First-principles data

Calculations on a Ga atom (bonded to 4 O; 3.64 Å from the defect) at interstitial H (charge -1; as H on metal; nearest metals Zn at 1.6 Å, Zn at 1.7 Å, In at 2.3 Å, Ga at 3.3 Å and Zn at 3.5 Å) in amorphous InGaZnO4 with a low mass density of 5.53 g cm⁻³ with r2SCAN (remark: such values missed their lab check; a learned potential made the glass; usually not the lowest form at this charge) yield a quadrupole coupling C_Q of ⁷¹Ga of 14.5 MHz and a field-gradient asymmetry η of 0.67.